With LDA (VWN), we obtain for SrPd2P2 in I4/mmm a near-Fermi-level density of states (DOS, window half-width ≈ 0.2 eV) of 0.367 states/eV per atom.
With r2SCAN, we obtain for alpha-Zr in No. 194 (under an applied pressure of 2 GPa) a near-Fermi-level density of states (DOS, window half-width ≈ 0.2 eV) of 0.844 states/eV per atom, a Fermi-surface average of vF of 3.774 10⁵ m/s, a polarization-averaged intraband plasma energy of 4.125 eV, a free-carrier plasma energy in the ab plane of 3.991 eV, an ωp ∥ c of 4.381 eV and a (ρλ)_avg over directions of 14.33 10⁻¹⁶ Ω m².
Calculations on B2 RhAl in No. 221 (uniaxial ε_[111] = -1.5%, ε⊥ = 0) with LDA yield a near-Fermi-level density of states (DOS, window half-width ≈ 0.2 eV) of 0.243 states/eV per atom, a Fermi-surface average of vF of 5.500 10⁵ m/s, a polarization-averaged intraband plasma energy of 5.009 eV, a free-carrier plasma energy in the ab plane of 5.012 eV, an ωp ∥ c of 5.003 eV and a (ρλ)_avg over directions of 16.79 10⁻¹⁶ Ω m².
Calculations on PdTe in No. 194 (lattice fixed to that of ScTe) with PBEsol yield a near-Fermi-level density of states (DOS, window half-width ≈ 0.2 eV) of 0.628 states/eV per atom, an elastic stiffness constant C11 of 56.41 GPa, an elastic stiffness constant C12 of 52.33 GPa, an elastic stiffness constant C13 of 41.77 GPa, an elastic stiffness constant C33 of 45.23 GPa and an elastic stiffness constant C44 of -0.45 GPa.